Computed values

With transition-state theory on ωB97M-V//r²SCAN+rVV10, we obtain for the reaction Ru(EtCp)2 → Ru(EtCp)* + EtCp* (Ru(EtCp)2 = bis(ethylcyclopentadienyl)ruthenium) on (0001) facet of hexagonal La2O3 bearing 10.0 hydroxyl (OH) groups per square nanometer (1.20 nm² surface unit cell, gas-phase pressure of 10 Pa) (remark: r2SCAN+rVV10 missed its lab check on sticking probabilities; crowded by its periodic images; the saddle covers only part of the step; the slab has a lower form; the surface has many forms, and lower ones may exist; with estimated vibrations) a log10[k(250 °C)/s⁻¹] for the adsorbed precursor state reacting of -16.7.

With optB88-vdW//r²SCAN+rVV10, we obtain for diethylzinc adsorbed on a full inhibitor layer of aniline (bound by aniline → C6H6N* + ½ H2; 4.5 per nm²) on bare TiN(100) surface (in-plane cell area 1.78 nm²) (remark: not checked against measurements) an adsorption energy for molecular (undissociated) adsorption, negative if favorable of -0.56 eV.

With transition-state theory on ωB97M-V//r²SCAN+rVV10, we obtain for the reaction O-H* + ZnEt2 → O-ZnEt* + C2H6 (ZnEt2 = diethylzinc) at a full inhibitor layer of aniline (bound by aniline + OH* → C6H6N* + H2O; 4.5 per nm²), less one molecule per cell, on a-Al2O3 with a surface OH coverage of 7.2 per nm² (1.11 nm² surface unit cell, gas-phase pressure of 10 Pa) (remark: not checked against measurements; crowded by its periodic images; one patch of a glass that a learned potential made; the slab has a lower form; with estimated vibrations) an activation energy for reaction out of the adsorbed state from the Arrhenius equation at 250 °C of 0.83 eV and a log10[k(250 °C)/s⁻¹] for the adsorbed precursor state reacting of 2.9.

With HSE06-D3(BJ)//r²SCAN+rVV10, we obtain for (cyclopentadienyl)trimethoxohafnium adsorbed on a full inhibitor layer of acetylacetone (enol) (bound by Hacac + OH* → C5H7O2* + H2O; 3.3 per nm²), less one molecule per cell, on amorphous HfO2 with 6.7 OH per nm² (1.19 nm² cell) (remark: not checked against measurements; one patch of a glass that a learned potential made) an adsorption energy for molecular (undissociated) adsorption, negative if favorable of -0.95 eV.

Calculations on the reaction Ir(MeCp)(chd) → Ir(chd)* + MeCp* (Ir(MeCp)(chd) = (1,3-cyclohexadiene)(methylcyclopentadienyl)iridium) on pristine Ru(0001) (in-plane cell area 1.01 nm²) with rev-vdW-DF2//r²SCAN+rVV10 (remark: r2SCAN+rVV10 missed its lab check on barriers; a higher saddle may lie on the way; crowded by its periodic images) yield an apparent barrier (transition state vs. separated reactants) of -2.98 eV.

With rev-vdW-DF2//r²SCAN+rVV10, we obtain for the reaction [C4H9S]* + Hf(OtBu)4 → OtBu* + [C4H9S]Hf(OtBu)3 (Hf(OtBu)4 = tetrakis(tert-butoxo)hafnium) at a full inhibitor layer of butanethiol (bound by BuSH → C4H9S* + ½ H2; 6.1 per nm²) on pristine W(110) (in-plane cell area 1.48 nm²) (remark: not checked against measurements; a surface atom is drawn up, over an unknown barrier; an inhibitor lifts off the surface, over an unknown barrier; from a constrained structure, not a true saddle) an apparent barrier (transition state vs. separated reactants) of 8.84 eV and a reaction barrier from the adsorbed state of 9.38 eV.

With transition-state theory on r²SCAN+rVV10, we obtain for the reaction Cl* + Hf(NEtMe)4 → NEtMe* + HfCl(NEtMe)3 (Hf(NEtMe)4 = tetrakis(ethylmethylamido)hafnium) on (101)-oriented α-cristobalite SiO2 capped with 4.9 Cl atoms per nm² of surface (1.63 nm² surface unit cell, gas-phase pressure of 10 Pa) (remark: this method missed its lab check on sticking probabilities; a lower path may exist) a lg(r_net / s⁻¹) per site, competing pathways excluded, T = 150 °C of -8.2, a lg(r_net / s⁻¹) per site, competing pathways excluded, T = 250 °C of -7.5, a lg(r_net / s⁻¹) per site, competing pathways excluded, T = 350 °C of -7.0 and a lg(r_net / s⁻¹) per site, competing pathways excluded, T = 450 °C of -6.7.

With transition-state theory on r²SCAN+rVV10, we obtain for the reaction Si(OH)(OtBu)3 → Si(OH)(OtBu)2* + OtBu* (Si(OH)(OtBu)3 = tris(tert-butoxy)(hydroxy)silane) at a full inhibitor layer of aniline (bound by aniline → C6H6N* + ½ H2; 2.6 per nm²) on pristine Mo(110) (1.54 nm² surface unit cell, gas-phase pressure of 10 Pa) (remark: not checked against measurements; from a constrained structure, not a true saddle; with estimated vibrations) a log10 A (s⁻¹), reaction from the adsorbed state, 250 °C of 11.8 and a log10[k(250 °C)/s⁻¹] for the adsorbed precursor state reacting of -36.6.

With HSE06-D3(BJ)//r²SCAN+rVV10, we obtain for RuO4 adsorbed on a-InGaZnO4 with a surface OH coverage of 6.9 per nm² (in-plane cell area 1.16 nm²) (remark: not checked against measurements; one patch of a glass that a learned potential made; the slab has a lower form) an adsorption energy for molecular (undissociated) adsorption, negative if favorable of -0.83 eV.

With optB88-vdW//r²SCAN+rVV10, we obtain for the reaction N-H* + Ru(EtCp)2 → N-Ru(EtCp)* + EtCpH (Ru(EtCp)2 = bis(ethylcyclopentadienyl)ruthenium) at a full inhibitor layer of 1,2-ethanedithiol (bound by ethanedithiol + NH2* → C2H5S2* + NH3; 3.4 per nm²), less one molecule per cell, on non-crystalline Si3N4 with 4.3 surface NH2 and 4.3 surface NH per square nanometer (in-plane cell area 1.16 nm²) (remark: not checked against measurements; a lower path may exist; an unconfirmed saddle; its edge-sharing tetrahedra may be unusually reactive; one patch of a glass that a learned potential made; the reference layer relaxed to a lower form; the slab has a lower form) an apparent barrier (transition state vs. separated reactants) of 1.76 eV, a reaction barrier from the adsorbed state of 2.87 eV and an increase in TS energy caused by the inhibitor, relative to the uninhibited surface, each at its best site of 0.47 eV.

Calculations on the initial uptake of tricarbonyl(trimethylenemethane)ruthenium with no inhibitor on pristine Ta(110) compared to a-SiO2 with a surface OH density of 4.1 per nm² (precursor pressure of 10 Pa) with transition-state theory on optB88-vdW//r²SCAN+rVV10 (no better than guessing on published processes) (remark: r2SCAN+rVV10 missed its lab check on sticking probabilities; first steps on ideal surfaces, not a film's selectivity; one patch of a glass that a learned potential made; the reference surface relaxed to a lower form; the slab has a lower form; this approach missed its lab check on selectivity; uptake on Ta(110) may be too high) yield a lg of the substrate-to-substrate uptake rate ratio, Ta(110) divided by SiO2, T = 150 °C of 4.6.

With transition-state theory on rev-vdW-DF2//r²SCAN+rVV10, we obtain for the reaction O-[C6H11]* + MoO2Cl2 → O-MoOCl2(O[C6H11])* at a full inhibitor layer of 3-hexyne (bound by hexyne + H* → C6H11*; 2.7 per nm²), less one molecule per cell, on a-WO3 surface (4.1 OH nm⁻²) representing the native oxide of tungsten (1.46 nm² surface unit cell, gas-phase pressure of 10 Pa) (remark: not checked against measurements; one patch of a glass that a learned potential made; with estimated vibrations) a log10[k(400 °C)/s⁻¹] for the adsorbed precursor state reacting of -3.0.

Calculations on H2 adsorbed on AlN(0001) terminated by 75% Al-NH2 and 25% Al-NH3, following the surface step N-H(s) + MoOF4 → N-MoOF3(s) + HF (in-plane cell area 1.00 nm²) with transition-state theory on HSE06-D3(BJ)//r²SCAN+rVV10 (remark: not checked against measurements; the polar slab has an unscreened field; the precursor's own reaction is doubtful; the reference surface relaxed to a lower form) yield a lg(k_des/s⁻¹), molecular desorption, T = 350 °C of 13.0 and a lg(k_des/s⁻¹), molecular desorption, T = 450 °C of 13.0.

Calculations on RuO4 adsorbed on a full inhibitor layer of octylphosphonic acid (bound by OctPO3H2 → PC8H18O3* + ½ H2; 5.4 per nm²) on pristine Cu(111) (1.48 nm² surface unit cell, gas-phase pressure of 10 Pa) with transition-state theory on optB88-vdW//r²SCAN+rVV10 (remark: not checked against measurements; with estimated vibrations) yield a base-10 logarithm of the equilibrium fractional coverage of the intact adsorbate at 250 °C, without reactions of -8.0.

Calculations on the initial uptake of tetrakis(ethylmethylamido)hafnium with no inhibitor on pristine Cu(111) compared to a-HfO2 with a surface OH density of 6.7 per nm² (precursor pressure of 10 Pa) with transition-state theory on optB88-vdW//r²SCAN+rVV10 (no better than guessing on published processes) (remark: r2SCAN+rVV10 missed its lab check on sticking probabilities; first steps on ideal surfaces, not a film's selectivity; one patch of a glass that a learned potential made; this approach missed its lab check on selectivity; uptake on Cu(111) may be too high; uptake on HfO2 may be too high) yield a lg of the substrate-to-substrate uptake rate ratio, Cu(111) divided by HfO2, T = 150 °C of 0.0, a lg of the substrate-to-substrate uptake rate ratio, Cu(111) divided by HfO2, T = 250 °C of 0.0 and a lg of the substrate-to-substrate uptake rate ratio, Cu(111) divided by HfO2, T = 350 °C of -0.3.

Calculations on the initial uptake of tetrakis(dimethylamido)hafnium with no inhibitor on bare W(110) versus aminated monoclinic HfO2(001), with 3.8 bridging NH2 and 3.8 bridging OH per nm² (precursor pressure of 10 Pa) with transition-state theory on r²SCAN+rVV10 (no better than guessing on published processes) (remark: this method missed its lab check on sticking probabilities; first steps on ideal surfaces, not a film's selectivity; the slab has a lower form; this approach missed its lab check on selectivity; uptake on W(110) may be too high) yield a log10 of the uptake rate on W(110) over that on nitrided HfO2 (150 °C) of 0.0, a log10 of the uptake rate on W(110) over that on nitrided HfO2 (250 °C) of 0.0 and a log10 of the uptake rate on W(110) over that on nitrided HfO2 (350 °C) of 0.3.

With optB88-vdW//r²SCAN+rVV10, we obtain for MoF6 adsorbed on bare Rh(111) (0.99 nm² cell) (remark: not checked against measurements; its electronic state is in doubt; r2SCAN+rVV10's magnetism here may be an artefact) an adsorption energy for molecular (undissociated) adsorption, negative if favorable of -1.07 eV.

With transition-state theory on optB88-vdW//r²SCAN+rVV10, we obtain for the reaction O-H* + Ru(EtCp)2 → O-Ru(EtCp)* + EtCpH (Ru(EtCp)2 = bis(ethylcyclopentadienyl)ruthenium) at a full inhibitor layer of bis(dimethylamino)dimethylsilane (bound by SiMe2(NMe2)2 + H* → SiC4H12N* + C2H7N; 1.9 per nm²) on disordered RuO2 layer on Ru(0001), with 3.8 OH per nm² (a model of ruthenium's native oxide) (1.57 nm² cell, gas at 10 Pa) (remark: not checked against measurements; a spectator ligand has slipped on or left its metal; its electronic state is in doubt; one patch of a glass that a learned potential made; with estimated vibrations) an activation energy for reaction out of the adsorbed state from the Arrhenius equation at 250 °C of 2.44 eV, a log10[k(250 °C)/s⁻¹] for the adsorbed precursor state reacting of -10.9 and a base-10 logarithm of the reactive sticking coefficient, 250 °C of -21.5.

With HSE06-D3(BJ)//r²SCAN+rVV10, we obtain for the reaction O-H* + Ru(EtCp)2 → O-Ru(EtCp)* + EtCpH (Ru(EtCp)2 = bis(ethylcyclopentadienyl)ruthenium) at a full inhibitor layer of aniline (bound by aniline + OH* → C6H6N* + H2O; 4.9 per nm²) on wurtzite-phase ZnO(0001) hydroxylated to a coverage of 5.6 bridge-bonded OH per nm² (in-plane cell area 1.44 nm²) (remark: not checked against measurements; from a constrained structure, not a true saddle; its electronic state is in doubt; the polar slab has an unscreened field) an apparent barrier (transition state vs. separated reactants) of 10.09 eV, a reaction barrier from the adsorbed state of 10.90 eV and an increase in TS energy caused by the inhibitor, relative to the uninhibited surface, each at its best site of 9.12 eV.

Calculations on the reaction MoCp2H2 → MoH(C5H5)2* + H* (MoCp2H2 = bis(cyclopentadienyl)dihydridomolybdenum) on amorphous MoO3 with 4.1 OH per nm² (a model of molybdenum's native oxide) (1.46 nm² cell, gas at 10 Pa) with transition-state theory on rev-vdW-DF2//r²SCAN+rVV10 (remark: this method missed its lab check on sticking probabilities; one patch of a glass that a learned potential made; the path was followed in a higher electronic state; the product can fall back, so it assumes a further step that takes 1 s) yield a lg(r_net / s⁻¹) per site, competing pathways excluded, T = 150 °C of -9.4, a lg(r_net / s⁻¹) per site, competing pathways excluded, T = 250 °C of -8.1, a lg(r_net / s⁻¹) per site, competing pathways excluded, T = 350 °C of -9.1 and a lg(r_net / s⁻¹) per site, competing pathways excluded, T = 450 °C of -9.8.

Calculations on the reaction C2H3O2* + H2 → AcOH + H* at a full inhibitor layer of acetic acid (bound by AcOH → C2H3O2* + ½ H2; 6.8 per nm²) on pristine Co(0001) (in-plane cell area 1.47 nm²) with optB88-vdW//r²SCAN+rVV10 (remark: r2SCAN+rVV10 missed its lab check on layers' densities and losses; other bonds change too) yield an overall energy change of reaction from isolated reactants to isolated products of 0.53 eV and a gaseous product desorption energy of 0.64 eV.

With transition-state theory on optB88-vdW//r²SCAN+rVV10, we obtain for H2 adsorbed on product state of O-H* + RuCpEt(CO)2 → O-Ru(C5H5)(CO)2* + C2H6 on amorphous TiO2 with 4.1 OH per nm² (in-plane cell area 1.46 nm²) (remark: not checked against measurements; one patch of a glass that a learned potential made) a lg(k_des/s⁻¹), molecular desorption, T = 150 °C of 12.9, a lg(k_des/s⁻¹), molecular desorption, T = 250 °C of 12.9, a lg(k_des/s⁻¹), molecular desorption, T = 350 °C of 13.0 and a lg(k_des/s⁻¹), molecular desorption, T = 450 °C of 13.0.

With rev-vdW-DF2//r²SCAN+rVV10, we obtain for the reaction O-H* + RuCp2 → O-Ru(C5H5)* + CpH (RuCp2 = bis(cyclopentadienyl)ruthenium) on silicon (100)-(2×1) surface in which every dimer carries one OH group and one hydrogen atom (OH always on the same side of the row) (in-plane cell area 1.18 nm²) (remark: r2SCAN+rVV10 missed its lab check on barriers) a reaction barrier from the adsorbed state of 2.11 eV and an apparent barrier (transition state vs. separated reactants) of 1.33 eV.

With transition-state theory on r²SCAN+rVV10, we obtain for the reaction [C4H9S]* + Hf(NMe2)4 → NMe2* + [C4H9S]Hf(NMe2)3 (Hf(NMe2)4 = tetrakis(dimethylamido)hafnium) at a full inhibitor layer of butanethiol (bound by BuSH → C4H9S* + ½ H2; 6.5 per nm²) on bare NiAl(110) (0.92 nm² cell, gas at 10 Pa) (remark: not checked against measurements; a higher saddle may lie on the way; a surface atom is drawn up, over an unknown barrier; an inhibitor lifts off the surface, over an unknown barrier; crowded by its periodic images; from a constrained structure, not a true saddle; includes a rearrangement of the surface; the products lie above the transition state; the top may be a constrained point on the way into the layer; with estimated vibrations) an activation energy for reaction out of the adsorbed state from the Arrhenius equation at 250 °C of 2.72 eV, a log10 A (s⁻¹), reaction from the adsorbed state, 250 °C of 8.5 and a log10[k(250 °C)/s⁻¹] for the adsorbed precursor state reacting of -17.6.

Calculations on the reaction C2H5O* + H2O → EtOH + OH* at a full inhibitor layer of ethanol (bound by EtOH → C2H5O* + H*; 5.1 per nm²) on clean (001) surface of C54-TiSi2 (1.57 nm² surface unit cell, gas-phase pressure of 10 Pa) with transition-state theory on rev-vdW-DF2//r²SCAN+rVV10 (remark: r2SCAN+rVV10 missed its lab check on layers' densities and losses; a barrierless path may exist; other bonds change too; the reference surface relaxed to a lower form; the saddle may be that of another motion; the slab has a lower form; the surface rearranged as it relaxed) yield a log10 of the rate constant of the reverse reaction in s⁻¹ at 250 °C of 11.5.